First-principles data

| compound | symmetry | system | functional | remark | result |
|---|---|---|---|---|---|
| Sb5Se8 | F-43m | (100) surface | r2SCAN+rVV10 | - | work function φ 4.79 eV |
| PdRh₂Te₆ | C2/m | - | r2SCAN+rVV10 | - | ⟨γ⟩_Wulff 0.65 J/m^2; area fraction of the dominant facet family in the Wulff shape 40 %; particle flatness (Wulff model) 2.054; elongation of the Wulff shape 1.04; sphericity Ψ of the equilibrium particle shape 0.84; formation energy of a 5 nm nanoparticle -0.282 eV atom⁻¹ |
| In₄O₁₂Sn₃ | P-1 | N at an interstitial site | the study of a defect (r2SCAN, against HSE06's band edges) | - | defect formation enthalpy at mid-gap EF under the growth conditions most favourable to the defect 3.44 eV; energy to form the interstitial from its elemental reservoir at a mid-gap Fermi level 2.41 eV |
| B₂Cs₂O₆Zr | R-3m | neutral O vacancy | r2SCAN | - | vacancy-induced change in total magnetic moment 0.00 μ_B |
| LuN₃W | R3c | - | r2SCAN | - | volume per atom 12.1 Å^3/atom |
| Ti11HgB24 | R-3m | (22-43) surface | r2SCAN | - | work function φ 4.45 eV |
| Pm2InTe | Cmcm | neutral In vacancy | r2SCAN | 4f moments left out | vacancy-induced change in total magnetic moment 0.00 μ_B |
| MgHgSe2 | I-42d | - | r2SCAN+rVV10 | - | formation energy from the elements -0.83 eV atom⁻¹ |
| La2Pd6P3 | P-62m | - | PBEsol | - | volume per atom 17.6 Å^3/atom |
| Ge₂Te₃ | P-1 | - | DD-r2SCANH with spin-orbit coupling | - | difference between the lowest direct and fundamental band gaps (E_dir − Eg) in DD-r2SCANH 0.20 eV |
| HoTe₃ | Cmcm | - | r2SCAN+D3 | - | shear modulus G 26 GPa; Young's modulus 65 GPa |
| MgNi₂ (1 1 0) surface | Fd-3m | - | r2SCAN+rVV10 | - | specific surface energy 2.10 J/m^2 |
| Cu₉O₄₈Ta₁₆ | Fmmm | - | r2SCAN | - | shear modulus G 104 GPa; Young's modulus 266 GPa |
| Rh₂ScTl (1 0 0) surface | Fm-3m | - | r2SCAN | - | work function φ 3.73 eV |
| Ag₂GeS₂Se₂Zn | C2 | - | r2SCAN+rVV10 | - | formation energy from the elements -0.39 eV atom⁻¹ |
| CrReTa₂ (1 1 0) surface | Fm-3m | - | r2SCAN | - | specific surface energy 2.94 J/m^2 |